Simulation summary

According to HSE06 hybrid DFT, MgHg₂Te₃ (space group Cc) has a calculated smallest direct gap of 0.99 eV and a calculated E_g^SOC of 0.70 eV.
At the r2SCAN meta-GGA level, CeHf₃O₈ (space group P1) (remark: without LO-TO splitting) shows an ω_max(Γ) of 714 1/cm.